Calculated properties

Calculations on Ca4MgAg (space group P4/mmm) with r2SCAN yield an electronic density of states near the Fermi level (within about 0.4 eV) of 0.837 states/eV per atom.